First-principles data

Q: What does DFT (r2SCAN) give for sodium sulfide (NaS) (space group Fm-3m, no. 225) (at p = 6 GPa)?
A: The density of states within about 0.2 eV of the Fermi level is 1.540 states/eV per atom, the mean Fermi velocity is 2.397 10⁵ m/s and the enthalpy relative to the P63/mmc structure is 618.1 meV/atom.

Q: What does r2SCAN+SOC give for ThBi2 (space group P4/nmm) (at 4 GPa)?
A: The density of states within about 0.2 eV of the Fermi level is 0.384 states/eV per atom.

Q: What does DFT (LDA) give for Pb2SbVO6 (space group Amm2, no. 38)?
A: The density of states within about 0.2 eV of the Fermi level is 0.309 states/eV per atom, the spin polarisation near the Fermi level is 80.08 % and the largest spin moment on one atom is 1.285 μB.

Task: estimate the DFT (PBE) result for TiNiGeSi (space group Pmn21, no. 31).
Answer: density of states within about 0.2 eV of the Fermi level 0.326 states/eV per atom